HSE06+D3(BJ) run on InGa3Te4I4 in #1 finished: hole effective mass m_h* harmonically averaged over directions = 0.384 m_e, isotropic shear modulus μ (Hill approximation) = 10.89 GPa, E_VRH = 27.44 GPa, maximum zone-centre phonon frequency ω_max of the modelled cell = 258.8 cm^-1, formation energy referenced to the C2/m phases of InTeI and GaTeI = 5.004 meV per atom, VRH Poisson's ratio = 0.260
r2SCAN run on MgRh2B2 in #139, at the lattice parameters of MgCo2B2 finished: average DOS within approximately ±0.2 eV of the Fermi level = 0.196 states/eV per atom, Drude plasma energy ħω_p averaged over directions = 4.640 eV, bare in-plane plasma frequency ω_p,ab = 5.111 eV, intraband plasma energy for polarisation parallel to the c axis = 3.515 eV, (ρλ)_c = 27.41 10⁻¹⁶ Ω m²
r2SCAN run on Ca3AgIn2 in #123 finished: average DOS within approximately ±0.4 eV of the Fermi level = 0.501 states/eV per atom
AFQMC run on AlSiP in Cm finished: cohesion energy = 4.415 eV per atom
SCAN run on LaIn2BiTe4 in P2/m, +1.2% biaxial strain in the (001) plane finished: calculated electronic band gap = 0.0 eV
PBEsol run on MoTiSiGe3 in #5 finished: average DOS within approximately ±0.4 eV of the Fermi level = 0.461 states/eV per atom, maximum zone-centre phonon frequency ω_max of the modelled cell = 350.7 cm^-1
r2SCAN run on CoGeSi in #11 finished: E_form = -0.1 eV per atom
r²SCAN0 run on BaAu2SnSe4 in I222 finished: calculated minimum direct energy gap = 2.390 eV